Calculated properties

## quartz-type boron arsenate
DFT (r2SCAN) results
electron density of states mass: 0.62 m_e
effective density of conduction states at 300 K: 1.2e+19 per cm³
distance to the next conduction band: 0.88 eV
hole mass: 6.1 m_e
hole density of states mass: 14 m_e
effective density of valence states at 300 K: 1.3e+21 per cm³

## strontium manganese plutonium oxide Sr3Mn2PuO9 in #164
r2SCAN+U results
field gradient Vzz (Mn): 0.43 ×10²¹ V/m²
field gradient's asymmetry (Mn): 0.32
quadrupole coupling size (Mn): 3.47 MHz
highest NQR line (Mn): 1.02 MHz

## Hf6PtSn2 intermetallic in #189
DFT (r2SCAN) results
mean Bader basin volume (Hf): 17.8 Å³
mean Bader basin volume (Pt): 27.1 Å³
mean Bader basin volume (Sn): 28.7 Å³

## Li3AuHg2In3 intermetallic in #189
DFT (r2SCAN) results
unscreened plasma energy of free electrons: 5.45 eV
least unscreened plasma energy over polarisations: 5.32 eV
lowest plasmon: 10.15 eV
plasmonic quality −ε1/ε2 at 633 nm: 0.40
sunlight absorbed by an opaque piece: 31 %
daylight through a 10 nm film: 18 %

## potassium gallium telluride KGaTe2 in #15
r2SCAN + SOC results
valence spin splitting: 0.00 meV
valence spin splitting coefficient α: 0.00 eV Å
conduction spin splitting: 0.00 meV
conduction spin splitting coefficient α: 0.00 eV Å

## Zr3Co2Al5 intermetallic in #127
DFT (r2SCAN) results
field gradient Vzz (Co): 0.99 ×10²¹ V/m²
field gradient's asymmetry (Co): 0.84
quadrupole coupling size (Co): 10.1 MHz
highest NQR line (Co): 2.00 MHz

## potassium scandium vanadium oxide K3ScV2O8 in #164
r2SCAN shifted to the HSE06 gap results
refractive index at long wavelengths: 1.87
electronic permittivity: 3.50
refractive index at 589 nm: 1.92
birefringence at long wavelengths: 0.066
birefringence at 589 nm: 0.069
Abbe number: 27

## VRu5Ga4 intermetallic in #123
DFT (r2SCAN) results
interband ε2 (0.5 eV): 53
interband ε2 (0.75 eV): 40
interband ε2 (1 eV): 27
interband ε2 (1.25 eV): 17
interband ε2 (1.5 eV): 18
interband ε2 (2 eV): 18

## ordered Hf2In2.5Al0.5 in #83
DFT (r2SCAN) results
quadrupole coupling size (Al): 14.4 MHz
highest NQR line (Al): 4.31 MHz

## Ti4WC4N in #166
DFT (r2SCAN) results
interband ε2 (3 eV): 13
interband ε2 (5 eV): 11

## CaCu5-type LaCu5
DFT (r2SCAN) results
elastic constant (C11): 146 GPa
elastic constant (C12): 84.9 GPa
elastic constant (C13): 88.6 GPa
elastic constant (C33): 158 GPa
elastic constant (C44): 30.2 GPa

## YIrAs in I41md
DFT (r2SCAN) results
mean interband ε2 from 800 to 2500 nm: 25